First-principles data

According to SevenNet-0 (machine-learned potential), the (0001) facet of C40 tantalum disilicide (8.8 Å film) has a specific surface energy of 1.54 J/m2.

At the DFT-r2SCAN level, the (010) facet of dicalcium germanide (space group #62) (4.8 Å film) shows a specific surface energy of 0.64 J/m2.

According to DFT-PBE, the (110) facet of FeCo$_2$Pd intermetallic (space group #99) (7.5 Å film) has a specific surface energy of 1.97 J/m2.

At the DFT-PBE level, the (11$\bar{2}$0) facet of Ti$_2$AlC MAX phase (7.7 Å film) shows a specific surface energy of 2.44 J/m2.

According to PET-MAD-S 1.6+D3(BJ) (machine-learned potential), the (101) facet of strontium calcium fluoride (SrCaF$_4$) (space group #123) (6.5 Å film) has a specific surface energy of 0.55 J/m2.

According to vdW-DF-cx, the (10-10) surface of Pt2Al3 (space group P-3m1) (10.9 Å film) (remark: doubtful: it includes the strain energy of another functional's geometry) has a specific surface energy of 2.29 J/m2.

At the SevenNet-0 (machine-learned potential) level, the (0001) surface of Au2Cu (space group P-3m1) (19.8 Å film) shows a specific surface energy of 0.52 J/m2.

According to SCAN, the (11$\bar{2}$0) facet of GeC$_5$ (space group #156) (6.9 Å film) (remark: doubtful: it includes the strain energy of another functional's geometry) has a specific surface energy of 1.20 J/m2.